Crystal & Space group & Case & Method & Remark & Result \\
\hline
MgZn$_{2}$SSe$_{2}$(100) slab & I$\bar{4}$m2, no. 119 & t$_{film}$ = 4.0 Å & HSE03 & - & computed E$_{g}$ 3.43 eV \\
Ti2NbIn & Fm-3m & (110) surface, 4.6 Å film & HSE06 & doubtful: it includes the strain energy of another functional's geometry & surface energy 1.80 J m⁻² \\
Sc$_{2}$CoAl$_{3}$(10$\bar{1}$0) slab & P6$_{3}$/mmc, no. 194 & t$_{film}$ = 9.1 Å & HSE06 & doubtful: it includes the strain energy of another functional's geometry & surface energy 1.52 J m⁻² \\
Zr$_{2}$Ni$_{2}$Ag(101) slab & P4/mbm, no. 127 & t$_{film}$ = 8.9 Å & r2SCAN & - & surface energy 1.99 J m⁻² \\